Calculated properties

## MnO₂ (manganese dioxide) in #164
PBE results
crystal density: 5.11 g/cm^3
energy relative to competing phases: 66 meV/atom
cohesive energy Ec: 4.99 eV atom⁻¹
lab value: MnO2 (phase not stated): cohesive energy 1299.1 kJ/mol (298.15 K, atomisation enthalpy at 298 K); MnO2 (pyrolusite (beta, rutile type), P42/mnm): density 5 g/cm³ (approximate value)

## Ba3Fe2O7 in Cmce
r2SCAN+U results
crystal density: 6.24 g/cm^3

## GdBiI6 in R-3
r2SCAN+rVV10 results
crystal density: 5.08 g/cm^3
energy relative to competing phases: 64 meV/atom
cohesive energy Ec: 2.93 eV atom⁻¹

## MnCoCs₂Cl₆ in #164
r2SCAN+U+rVV10 results
crystal density: 3.63 g/cm^3
energy relative to competing phases: -4 meV/atom

## Ir₂ThGe₂ in #129
r2SCAN results
crystal density: 13.78 g/cm^3
cohesive energy Ec: 6.48 eV atom⁻¹
N(EF): 0.55 per eV per atom

## VFe₂F₆ in #136
r2SCAN+rVV10 results
crystal density: 4.26 g/cm^3
energy relative to competing phases: 52 meV/atom
cohesive energy Ec: 4.84 eV atom⁻¹

## VNb₅N₁₀ in #8
r2SCAN results
crystal density: 5.43 g/cm^3
energy relative to competing phases: 62 meV/atom
cohesive energy Ec: 6.30 eV atom⁻¹

## PtTe in #166
r2SCAN+rVV10 results
crystal density: 11.01 g/cm^3
energy relative to competing phases: 38 meV/atom
cohesive energy Ec: 4.60 eV atom⁻¹
N(EF): 0.49 per eV per atom

## Na3AgCoO4 in P1
r2SCAN results
crystal density: 3.80 g/cm^3
energy relative to competing phases: 119 meV/atom
cohesive energy Ec: 3.64 eV atom⁻¹

## Co₂GdB₂C in #139
r2SCAN results
crystal density: 7.94 g/cm^3

## Cr₃ScMg₂O₈ in #5
r2SCAN+U results
crystal density: 4.17 g/cm^3
energy relative to competing phases: 20 meV/atom

## Nb₂Ba₄O₉ in #8
r2SCAN results
crystal density: 5.61 g/cm^3
cohesive energy Ec: 6.24 eV atom⁻¹